First-principles data

At the transition-state theory on r²SCAN+rVV10 level, the reaction O-H* + SiMe2(C2H4CF3)(NMe2) → O-SiMe2(C2H4CF3)* + HNMe2 (SiMe2(C2H4CF3)(NMe2) = (dimethylamino)dimethyl(3,3,3-trifluoropropyl)silane) on a-HfO₂ (6.7 OH/nm²) (surface cell area 1.19 nm², p = 10 Pa) (remark: this method missed its lab check on sticking probabilities; a higher saddle may lie on the way; an upper limit; one patch of a glass that a learned potential made) shows a log10(net TOF / s⁻¹) at 150 °C, without competing reactions of -0.9, a log10(net TOF / s⁻¹) at 250 °C, without competing reactions of -1.4, a log10(net TOF / s⁻¹) at 350 °C, without competing reactions of -1.9 and a log10(net TOF / s⁻¹) at 450 °C, without competing reactions of -2.1. At the r²SCAN+rVV10 level, Si(NCO)4 adsorbed on non-crystalline Si₃N₄ with 4.3 surface NH₂ and 4.3 surface NH per square nanometer (supercell area of 1.16 nm²) (remark: one patch of a glass that a learned potential made; the slab has a lower form) shows a shift in the slab cell's dipole moment caused by adsorption (positive end towards vacuum counted as positive) of -0.35 e Å, a ΔE_ZPE of adsorption of 0.03 eV and a molar entropy of adsorption (harmonic) at 250 °C and 1 bar of -219 J/(mol K). According to RPBE//r²SCAN+rVV10, the reaction Ru(EtCp)2 → C14H17Ru* + H* (by C-H scission; Ru(EtCp)2 = bis(ethylcyclopentadienyl)ruthenium) on bare rhodium(111) (supercell area of 0.99 nm²) (remark: r2SCAN+rVV10 missed its lab check on barriers; a higher saddle may lie on the way; crowded by its periodic images; its electronic state is in doubt; r2SCAN+rVV10's magnetism here may be an artefact) has a transition-state energy referenced to the reactants at infinite separation of 1.77 eV. At the rev-vdW-DF2//r²SCAN+rVV10 level, the reaction MoO2(acac)2 → C10H13MoO6* + H* (by C-H scission, with the H going to the surface's N; MoO2(acac)2 = bis(acetylacetonato)dioxomolybdenum) on clean TiN(100) (supercell area of 1.78 nm²) (remark: r2SCAN+rVV10 missed its lab check on barriers; crowded by its periodic images; the adsorbed molecule has a nearly broken bond) shows a surface reaction barrier starting from the adsorbed state of 1.10 eV. According to transition-state theory on optB88-vdW//r²SCAN+rVV10, the reaction Ir(MeCp)(chd) → C12H14Ir* + H* (by C-H scission; Ir(MeCp)(chd) = (1,3-cyclohexadiene)(methylcyclopentadienyl)iridium) on bare ruthenium(0001) (surface cell area 1.01 nm², p = 10 Pa) (remark: r2SCAN+rVV10 missed its lab check on sticking probabilities; a higher saddle may lie on the way; crowded by its periodic images; the adsorbed molecule has a nearly broken bond; with estimated vibrations) has an Arrhenius parameter Ea for the rate constant from the adsorbed state at 250 °C of 0.97 eV and a log10 of the rate constant from the adsorbed state in s⁻¹ at 250 °C of 4.9. At the transition-state theory on r²SCAN+rVV10 level, the reaction EtOH → OEt* + H* (by O-H scission, on the surface's metal atoms; EtOH = ethanol) on bare c-TaN(100) (distorted) (surface cell area 1.54 nm², p = 10 Pa) (remark: this method missed its lab check on sticking probabilities; a structure isn't fully relaxed; the ideal slab's distortion is peculiar to this cell) shows an Arrhenius parameter Ea for the rate constant from the adsorbed state at 250 °C of 0.64 eV, a log10 A (s⁻¹), reaction from the adsorbed state, 250 °C of 13.0, a log10 of the rate constant from the adsorbed state in s⁻¹ at 250 °C of 6.8, a base-10 logarithm of the reverse rate coefficient in s⁻¹ at 250 °C of -6.5 and a log10 of the reactive sticking coefficient at 250 °C of 0.0. According to r²SCAN+rVV10, (tert-butylimido)tris(dimethylamido)tantalum adsorbed on a full inhibitor layer of (dimethylamino)trimethylsilane (bound by SiMe3(NMe2) → SiC5H14N* + ½ H2; 2.0 per nm²), less one molecule per cell, on bare Mo(110) (1.54 nm² cell) (remark: not checked against measurements) has a non-dissociative adsorption energy (negative if bound) of -2.63 eV. At the optB88-vdW//r²SCAN+rVV10 level, (cyclopentadienyl)tris(dimethylamido)hafnium adsorbed on a full inhibitor layer of isopropanol (bound by iPrOH → C3H7O* + ½ H2; 3.4 per nm²), less one molecule per cell, on bare copper(111) (supercell area of 1.48 nm²) (remark: not checked against measurements) shows a non-dissociative adsorption energy (negative if bound) of -1.28 eV. At the transition-state theory on ωB97M-V//r²SCAN+rVV10 level, the reaction O-H* + Hf(NMe2)4 → O-Hf(NMe2)3* + HNMe2 (Hf(NMe2)4 = tetrakis(dimethylamido)hafnium) at a full inhibitor layer of (dimethylamino)dimethyl(octyl)silane (bound by SiMe2(nOct)(NMe2) + H* → SiC10H23* + C2H7N; 2.8 per nm²), less one molecule per cell, on a-SiO₂ (4.1 OH/nm²) (surface cell area 1.45 nm², p = 10 Pa) (remark: not checked against measurements; one patch of a glass that a learned potential made; the reference layer relaxed to a lower form; the slab has a lower form; with estimated vibrations) shows an Arrhenius parameter Ea for the rate constant from the adsorbed state at 250 °C of 0.57 eV, a log10 of the rate constant from the adsorbed state in s⁻¹ at 250 °C of 3.4, a base-10 logarithm of the reverse rate coefficient in s⁻¹ at 250 °C of 0.3, a log10[k_des(product) (s⁻¹)] at 250 °C of 12.6 and a log10 of the reactive sticking coefficient at 250 °C of -7.3. According to transition-state theory on rev-vdW-DF2//r²SCAN+rVV10, bis(ethylcyclopentadienyl)ruthenium adsorbed on W(110) with a (2×1) overlayer of 0.5 ML O in threefold hollow sites (supercell area of 1.13 nm²) (remark: not checked against measurements) has an Arrhenius desorption activation energy of the intact molecule at 250 °C of 0.75 eV, a log10 of the rate constant for non-dissociative desorption in s⁻¹ at 150 °C of 8.1, a log10 of the rate constant for non-dissociative desorption in s⁻¹ at 250 °C of 9.9, a log10 of the rate constant for non-dissociative desorption in s⁻¹ at 350 °C of 11.0 and a log10 of the rate constant for non-dissociative desorption in s⁻¹ at 450 °C of 11.8. According to HSE06-D3(BJ)//r²SCAN+rVV10, the reaction [C4H9S]* + HfCl4 → Cl* + [C4H9S]HfCl3 at a full inhibitor layer of butanethiol (bound by BuSH + NH2* → C4H9S* + NH3; 3.4 per nm²) on NH₂/H-terminated Si(100)-(2×1) (one of each per dimer, all NH₂ on the same side of the dimer row) (supercell area of 1.18 nm²) (remark: not checked against measurements) has a ΔE_rxn (separated reactants → adsorbed products) of -0.28 eV. According to r²SCAN+rVV10, the reaction Hf(MeCp)2Me(OMe) → Hf(MeCp)2(OMe)* + Me* (with one of the surface's OH pulled off it and onto the Hf in the product's settled form, so that the unit has no bond to the surface; Hf(MeCp)2Me(OMe) = methoxo(methyl)bis(methylcyclopentadienyl)hafnium) on a-InGaZnO₄ (6.9 OH/nm²) (supercell area of 1.16 nm²) (remark: one patch of a glass that a learned potential made; the slab has a lower form) has a dTS(Hf–O) of the bond formed in the reaction of 2.18 Å, a dTS(C–Ga) of the bond formed in the reaction of 2.46 Å, a dTS(Hf–C) of the bond cleaved in the reaction of 2.46 Å and a lower bound on the saddle-point imaginary frequency of 104 cm⁻¹. According to r²SCAN+rVV10, the reaction RuEt(CO)2* + H2 → RuH(CO)2* + C2H6 on amorphous Al2O3 with 7.2 OH per nm², carrying the product of O-H* + RuCpEt(CO)2 → O-RuEt(CO)2* + CpH (supercell area of 1.11 nm²) (remark: one patch of a glass that a learned potential made; the precursor's own reaction is doubtful; the slab has a lower form) has a Ru–H bond length of the newly formed bond in the product of 1.55 Å.